We ran r2SCAN, from the Fermi surface on cubic perovskite SrNbO3 (#221) and found that its average plasma frequency is 4.83 eV.